Calculated properties

Ru(0001), with a quarter layer of O in hcp hollows (2×2), C atom (bonded to 3 H and S) of intact adsorbed MeSH, coverage 0.99 per nm² by r2SCAN ΔSCF on r2SCAN+rVV10 geometries (remark: its lab check passed, but had no case like this) => C 1s BE (vs. E_F, one-point calibration to experiment) 284.84 eV
gas-phase dissociative electron attachment e⁻ + SiMe2Ph → SiMePh⁻ + CH3 by B2GP-PLYP-D3(BJ)//ωB97X-D3(BJ) (remark: not checked against measurements) => thermodynamic threshold energy at 0 K 1.82 eV
gas-phase ligand exchange between MoOCl₄ and SiH₂Cl₂ to form MoH(O)Cl₃ and SiHCl₃ by ωB97X-D3(BJ) => 298 K reaction entropy at 1 bar 12.7 J/(mol K), ΣZPE(products) − ΣZPE(reactants) 0.8 kJ/mol
2H-WSe2 in P63/mmc, As on Se's site by DD-RSH-CAM => nearest-neighbour As–W distance, charge state 0 2.52 Å, distance of the As atom from the lattice site, charge 0 0.05 Å
non-crystalline Si₃N₄ with 4.3 surface NH₂ and 4.3 surface NH per square nanometer, inhibitor layer of iodoethane (bound by EtI + H* → C2H5* + HI), A = 1.16 nm² per cell by rev-vdW-DF2//r2SCAN+rVV10 (remark: r2SCAN+rVV10 missed its lab check on layers' densities and losses; one patch of a glass that a learned potential made; the full layer is unfavourable at 200 °C and 100 Pa; the slab has a lower form; this layer may not form) => differential reaction energy per molecule between coverages of 4.3 and 5.2 nm⁻² 0.46 eV, differential reaction energy per molecule between coverages of 5.2 and 6 nm⁻² 0.77 eV
monoclinic hafnium dioxide in P2₁/c, titanium interstitial defect, total spin moment of 1 μB in the -1 charge state and 0 μB in the -2 charge state by DD-r2SCAN (remark: the host also self-traps holes; such values missed their lab check) => PL FWHM (0 K, hole capture, initial charge -2) 0.42 eV
3C-carborundum in F4̄3m, cobalt atom occupying a carbon lattice site, using elemental reference phases for the atomic chemical potentials by r2SCAN with HSE06 band edges (remark: not checked against measurements) => defect formation energy with E_F halfway between the VBM and CBM 3.99 eV, defect charge state q (E_F at midgap) 1 e
O_i in amorphous InGaZnO₄ with a low mass density of 5.53 g/cm³, at a site where it rests at charge 0 as a peroxide ion, with O bonded to Zn at 2.00 Å, Ga at 2.05 Å, In at 2.38 Å, and O bonded to Zn at 1.97 Å, Zn at 2.11 Å by HSE06 (relaxed in HSE06) (remark: a learned potential made the glass; not checked against measurements, and a related check on crystals missed; the RPA puts such levels lower in energy; one site in one model; includes a lasting rearrangement of the glass) => transition level ε(0/2-) measured down from the CBM 1.10 eV
amorphous In-Ga-Zn oxide (In:Ga:Zn = 1:1:2), In atom (bonded to 5 O; 3.24 Å from the defect) at interstitial H (charge -1; as H on metal; nearest metals Ga at 1.6 Å, Zn at 2.1 Å, Zn at 3.0 Å, In at 3.2 Å and Zn at 3.3 Å) by DFT (r2SCAN) (remark: not checked against measurements; a learned potential made the glass; usually not the lowest form at this charge; includes a lasting rearrangement of the glass; without the cell's charged background, about 0.2 eV higher per unit of positive charge; with the core hole its sign may differ) => ΔE_B(In 1s, initial state) with respect to the pristine-film In average -0.03 eV, initial-state indium 1s core-electron binding energy minus that of the same atom without the defect -0.08 eV
gaseous HfCl2(NH2), name: amidodichlorohafnium by ωB97M-V//ωB97X-D3(BJ) (remark: not checked against measurements) => ionization energy without geometry relaxation 7.30 eV, adiabatic ionization potential 7.09 eV, vertical electron affinity 0.81 eV, electron affinity E(optimized neutral) − E(optimized anion) 0.94 eV, anion vertical electron detachment energy (VEDE) 1.15 eV
α-quartz SiO2 in P3221, N on O's site, net spin 2 μB at charge +1 and 1 μB at charge 0 by DFT (r2SCAN) (remark: from an extrapolated curve; such values missed their lab check) => Franck–Condon relaxation energy in charge state +1 after a vertical transition from charge state 0 1.03 eV, S_HR in charge state +1, from the geometry of charge state 0 21
Hf-doped rutile TiO₂ (1 Hf replacing Ti in 8 formula units), coherent (110) epilayer on RuO₂ substrate, SG Cm by r2SCAN+rVV10 (remark: not checked against measurements; for one orientation of the dopants; its symmetry isn't settled) => average bond length at the Ti sites 1.959 Å, shortest Ti–ligand distance 1.877 Å, Ti effective coordination number 5.9, maximum deviation of titanium from its ideal crystallographic position 0.10 Å, average bond length at the Hf sites 2.054 Å, shortest Hf–ligand distance 1.998 Å
reaction [Al(C₂H₅NO₂)(OH)(H₂O)₄]²⁺ ⇌ [Al(C₂H₄NO₂)(OH)(H₂O)₃]⁺ + H₂O + H⁺ in aqueous solution, ligand, in any protonation state: glycinate by ωB97M-V/SMD//B3LYP-D4 with 12 explicit outer waters (remark: this method missed its lab check; the method's mean absolute error on like measurements is 1.6 log units) => dissociation constant (pKa, 25 °C) 1.3, standard Gibbs free energy of reaction at 25 °C 7.6 kJ/mol
a-InGaZnO (In:Ga:Zn = 4:2:3), O atom (bonded to 2 In, 1 Ga and 1 Zn; 3.81 Å from the defect) at interstitial H (charge +1; as a hydroxyl; nearest metals Ga at 2.5 Å, In at 2.5 Å, In at 2.6 Å, Ga at 2.7 Å and In at 2.8 Å) by LAK on r2SCAN geometries (remark: such values missed their lab check; a learned potential made the glass) => electric quadrupole coupling constant C_Q of the O-17 nucleus 2.40 MHz
polar orthorhombic (Pca21) Hf0.5Zr0.5O2 with La on 6.25% of the cation sites, Sc on 6.25% of the cation sites and compensating vacancies on 3.12% of the O sites, stress-free, one quasi-random Hf14Zr14La2Sc2O62 cell, single domain, axis 1 the long one and 3 along the polarization as counted from fluorite by hybrid DFT (HSE06) (remark: not checked against measurements; the polar phase is strongly distorted) => elastic tensor component C44 72 GPa, elastic tensor component C55 52 GPa, elastic tensor component C66 87 GPa
scission of surface-bound CH₃C(N)NCO into surface-bound CH₃CN and NCO on Cu(111) by rev-vdW-DF2 => transition-state C–N bond length for the bond being broken 1.93 Å, modulus of the imaginary harmonic frequency of the transition structure on a rigid slab 256 cm-1, net charge on the adsorbate at the saddle point (Bader partitioning) -0.66 e, zero-point energy correction to the forward activation energy -0.07 eV
the aqueous cleavage of the Ge-Ge bond of Ge(GeH3)(OH)2-GeH3 (a cluster model of germanium) by HF with H3O⁺, 3 further explicit waters, etchant at 1 mol/L, its parts already together, associative path by ωB97M-V/C-PCM//B3LYP-D4 (remark: this method missed its lab check; in ωB97M-V/SMD it lies below a neighboring minimum, so is no barrier from that side) => G_rel of the 3rd TS (2 H transfers, T = 25 °C, separated reactants as reference) 148.5 kJ/mol
the gas-phase dissociative ionization e⁻ + BH2(NHMe) → BH2 + NHMe⁺ (rearranged) + 2 e⁻ by ωB97M-V//ωB97X-D3(BJ) (remark: not checked against measurements) => thermodynamic threshold energy at 0 K 11.85 eV
CF₂Cl⁻ formation by electron attachment to gas-phase CF₃Cl with loss of a neutral fluorine atom by r2SCAN-D4//ωB97X-D3(BJ) (remark: not checked against measurements) => thermodynamic threshold energy at 0 K 3.21 eV
aqueous half-reaction [Fe(C4H4O6)(H2O)4]⁺ + e⁻ ⇌ [Fe(C4H4O6)(H2O)3] + H2O, ligand, in any protonation state: L-tartrate by ωB97M-V/SMD//B3LYP-D4 with 12 explicit outer waters (remark: the method's mean absolute error on like measurements is 0.19 V) => standard reduction potential on the SHE scale 0.92 V
Si(111) terminated with one H per outermost Si atom, etch step (*Si)3SiH + Br2(g) → (*Si)2SiHBr + *SiBr (Br2 breaking the Si-Si back bond), surface area of 1.15 nm² per cell by HSE06-D3(BJ)//r2SCAN+rVV10 with a ωB97M-V cluster correction (remark: r2SCAN+rVV10 missed its lab check on barriers; a ligand bridges two atoms, which the equation doesn't show; a lower path may exist; other bonds change too) => energy barrier for the back reaction 0.93 eV
C in Fd-3m, Al on C's site, charge +1, 2 unpaired electrons, no free-carrier scattering, 1e20 defects/cm³ by PBEsol (partly with r2SCAN force constants) + T-matrix and Boltzmann transport (remark: the same calculation in r2SCAN missed its lab check on dopants that give free carriers; leaves out scattering by the defect's spin or reorientation; rough, as its spin state depends on the k-points) => lattice thermal conductivity κ_L at 300 K in the mass-only approximation for defect scattering 1110 W/m-K, κ_lat at 300 K with the defect modeled as a pure force-constant perturbation 717 W/m-K
hexagonal BaPt in P6₃/mmc, r2SCAN-optimized geometry by HSE06 + Boltzmann transport with a constant relaxation time (remark: the same calculation in r2SCAN missed its lab check on Hall coefficients for a constant mean free path; a component's sign depends on the scattering that is assumed) => ordinary low-field Hall coefficient R_H for B ∥ a at 295 K (negative for electrons) 26.4 ×10⁻¹⁰ m³/C, ordinary part of the weak-field Hall coefficient at 295 K for H//c (R_H < 0 if electron-like) 7.22 ×10⁻¹⁰ m³/C, direction-averaged ordinary low-field Hall coefficient R_H at 295 K (negative for electrons) 20.0 ×10⁻¹⁰ m³/C
gas-phase reaction AlMe3 + NH3 → AlMe2(NH2) + CH4 by transition-state theory on CCSD(T)//PBE0-D3(BJ) (remark: not checked against measurements; the barrier from the reactants' complex may be much higher) => log10(k′/s⁻¹), with k′ the pseudo-first-order rate constant at 100 Pa co-reactant and 200 °C -0.1, log10(k′/s⁻¹), with k′ the pseudo-first-order rate constant at 100 Pa co-reactant and 300 °C 0.4, log10(k′/s⁻¹), with k′ the pseudo-first-order rate constant at 100 Pa co-reactant and 400 °C 0.8
Ta3N5 in Cmcm, Cl on N's site, on the 8f site with 3 Ta neighbours at a mean 2.01 Å, with the pure elements as reservoirs by r2SCAN with HSE06 band edges (remark: not converged with the cell's size; not checked against measurements) => defect formation energy with E_F halfway between the VBM and CBM -0.37 eV, defect charge state q (E_F at midgap) 2 e
Mo(110) with one threefold-site O atom per two top-layer Mo atoms (2×1 periodicity), Cl atom (in Cl4Mo; bonded to Mo; one of 2 alike) of reacted MoCl5 (split into Cl4Mo (on Mo and O) and Cl (on Mo)), adsorbate coverage of 0.89 per nm² by r2SCAN ΔSCF on r2SCAN+rVV10 geometries (remark: its lab check passed, but had no case like this; other products may be lower) => Cl 2p3/2 BE (vs. E_F, one-point calibration to experiment) 197.37 eV
Rh(111) with W in a quarter of its top layer by r2SCAN+rVV10 (remark: the slab's magnetism may be an artefact; the added element's arrangement is assumed) => electron work function 5.31 eV
alpha-AlF₃ (011̄2) slab with one surplus AlF₃ formula unit on the surface, ligand transfer F* + BCl3 → Cl* + BFCl2, which hands Cl to the added Al atom (originally bonded to 5 F; already with 2 Cl in place of as many F), surface area of 1.92 nm² per cell by rev-vdW-DF2//r2SCAN+rVV10 (remark: not checked against measurements; a state may be metastable) => reaction energy from the separated reactants to the separated products, in the surface's lowest form found -0.16 eV
gas-phase reaction Ru(iPrCp)2 → Ru(iPrCp) + iPrCp by a collision-limit estimate on ωB97M-V//PBE0-D3(BJ) (remark: not checked against measurements; unsure, as CCSD(T) disagrees) => log10(k∞,max/s⁻¹) at 200 °C -41.4, log10(k∞,max/s⁻¹) at 300 °C -30.2, log10(k∞,max/s⁻¹) at 400 °C -22.3
2H-tungsten disulphide in P6₃/mmc, nickel interstitial defect by r2SCAN+rVV10 (remark: a lower state may be missing) => no. of unpaired e⁻ (charge +1) 1, no. of unpaired e⁻ (charge 0) 0.0, local magnetic moment on the Ni atom in charge state +1, within its PAW sphere 0.37 Bohr magnetons
transition state of the gas-phase ligand exchange Co(acac)2 + BH3 → CoH(acac) + BH2OC(CH3)(CHC(CH3)(O)), quartet path, step 2 of 2; acac: acetylacetonate by ωB97X-D3(BJ) => Co-O internuclear distance for the bond broken in going from reactants to products 2.90 Å, Mayer bond order of the Co–O bond broken in the reaction 0.00, B-H internuclear distance for the bond broken in going from reactants to products 1.33 Å, Mayer bond order of the B–H bond broken in the reaction 0.58, Co–H distance (bond formed in the reaction) 1.73 Å, Co–H Mayer BO (bond made in the reaction) 0.39
alpha-aluminium oxide in R3̄c, vacancy–hydrogen defect pair (V_Al–Hᵢ), charge -1, spin 1/2, about C1 symmetry, nucleus: O with 3 Al at 1.87 to 1.94 Å, with the most spin by hybrid DFT (HSE06) => isotropic ¹⁷O HFCC -48.1 MHz, electron–nuclear dipolar coupling constant T for ¹⁷O (A∥ = A_iso + 2T) -120 MHz, electric quadrupole interaction constant eQV_zz/h of O-17 -13.0 MHz, asymmetry of the EFG tensor 0.22, Voronoi atomic spin population ρ 0.767 electrons, site-projected net spin of s character (PAW sphere) 0.012 electrons